Computed values

Li1 Mg3 Rh2 (space group P-3m1, no. 164) was studied in r²SCAN, where its imaginary part of the dielectric constant due to interband transitions at 3 eV equals 9.5 and its imaginary part of the dielectric constant due to interband transitions at 5 eV equals 2.9.

NdPt2Ge2 (space group I4/mmm) was studied in r²SCAN, where its imaginary part of the dielectric constant due to interband transitions at 0.5 eV equals 50, its imaginary part of the dielectric constant due to interband transitions at 0.75 eV equals 42, its imaginary part of the dielectric constant due to interband transitions at 1 eV equals 27, its imaginary part of the dielectric constant due to interband transitions at 1.25 eV equals 17, its imaginary part of the dielectric constant due to interband transitions at 1.5 eV equals 15 and its imaginary part of the dielectric constant due to interband transitions at 2 eV equals 8.3.

Within r²SCAN, La1 Ni5 Zn7 (space group Imm2, no. 44) is found to have an imaginary part of the dielectric constant due to interband transitions at 3 eV of 13 and an imaginary part of the dielectric constant due to interband transitions at 5 eV of 6.2.

In1 Sn2 Zn1 (space group P4/mmm, no. 123) was studied in r²SCAN, where its imaginary part of the dielectric constant due to interband transitions at 0.5 eV equals 105, its imaginary part of the dielectric constant due to interband transitions at 0.75 eV equals 93, its imaginary part of the dielectric constant due to interband transitions at 1 eV equals 87, its imaginary part of the dielectric constant due to interband transitions at 1.25 eV equals 66, its imaginary part of the dielectric constant due to interband transitions at 1.5 eV equals 42 and its imaginary part of the dielectric constant due to interband transitions at 2 eV equals 21.

Within r²SCAN, PtAg3 (space group P4/mmm) is found to have an imaginary part of the dielectric constant due to interband transitions at 3 eV of 7.9 and an imaginary part of the dielectric constant due to interband transitions at 5 eV of 4.5.

Within r²SCAN, ScNiSn3 (space group Cmmm) is found to have an imaginary part of the dielectric constant due to interband transitions at 0.5 eV of 32, an imaginary part of the dielectric constant due to interband transitions at 0.75 eV of 21, an imaginary part of the dielectric constant due to interband transitions at 1 eV of 33, an imaginary part of the dielectric constant due to interband transitions at 1.25 eV of 35, an imaginary part of the dielectric constant due to interband transitions at 1.5 eV of 33 and an imaginary part of the dielectric constant due to interband transitions at 2 eV of 25.

Within r²SCAN, Ga1 Rh2 Si1 Sr1 (space group P4/nmm, no. 129) is found to have an imaginary part of the dielectric constant due to interband transitions at 3 eV of 11 and an imaginary part of the dielectric constant due to interband transitions at 5 eV of 4.0.

Within r²SCAN, In1 Ir1 N1 Sr2 (space group P4/mmm, no. 123) is found to have an imaginary part of the dielectric constant due to interband transitions at 0.5 eV of 47, an imaginary part of the dielectric constant due to interband transitions at 0.75 eV of 38, an imaginary part of the dielectric constant due to interband transitions at 1 eV of 31, an imaginary part of the dielectric constant due to interband transitions at 1.25 eV of 25, an imaginary part of the dielectric constant due to interband transitions at 1.5 eV of 19 and an imaginary part of the dielectric constant due to interband transitions at 2 eV of 7.2.

Al1 Sn1 Zr4 (space group I422, no. 97) was studied in r²SCAN, where its imaginary part of the dielectric constant due to interband transitions at 3 eV equals 11 and its imaginary part of the dielectric constant due to interband transitions at 5 eV equals 9.9.

As2 Co2 Eu1 (space group I4/mmm, no. 139) was studied in r²SCAN, where its imaginary part of the dielectric constant due to interband transitions at 0.5 eV equals 37, its imaginary part of the dielectric constant due to interband transitions at 0.75 eV equals 43, its imaginary part of the dielectric constant due to interband transitions at 1 eV equals 30, its imaginary part of the dielectric constant due to interband transitions at 1.25 eV equals 20, its imaginary part of the dielectric constant due to interband transitions at 1.5 eV equals 18 and its imaginary part of the dielectric constant due to interband transitions at 2 eV equals 14.

Within r²SCAN, Co1 Sb1 Se1 (space group Pmn21, no. 31) is found to have an imaginary part of the dielectric constant due to interband transitions at 0.5 eV of 0.08, an imaginary part of the dielectric constant due to interband transitions at 0.75 eV of 1.2, an imaginary part of the dielectric constant due to interband transitions at 1 eV of 3.3, an imaginary part of the dielectric constant due to interband transitions at 1.25 eV of 7.8, an imaginary part of the dielectric constant due to interband transitions at 1.5 eV of 17 and an imaginary part of the dielectric constant due to interband transitions at 2 eV of 23.

Within r²SCAN, La2 Pd3 (space group Cmce, no. 64) is found to have an imaginary part of the dielectric constant due to interband transitions at 3 eV of 16 and an imaginary part of the dielectric constant due to interband transitions at 5 eV of 8.3.

Within r²SCAN, B6 Ta2 Zr1 (space group P6/mmm, no. 191) is found to have an imaginary part of the dielectric constant due to interband transitions at 3 eV of 8.0 and an imaginary part of the dielectric constant due to interband transitions at 5 eV of 9.9.

Ca4 N8 Ta3 Zn1 (space group R-3m, no. 166) was studied in r²SCAN, where its imaginary part of the dielectric constant due to interband transitions at 3 eV equals 5.9 and its imaginary part of the dielectric constant due to interband transitions at 5 eV equals 3.8.

Within r²SCAN, Ni5 Sb2 Sr1 (space group Immm, no. 71) is found to have an imaginary part of the dielectric constant due to interband transitions at 3 eV of 7.7 and an imaginary part of the dielectric constant due to interband transitions at 5 eV of 8.3.

Zr3Zn11 (space group Immm) was studied in r²SCAN, where its imaginary part of the dielectric constant due to interband transitions at 3 eV equals 14 and its imaginary part of the dielectric constant due to interband transitions at 5 eV equals 13.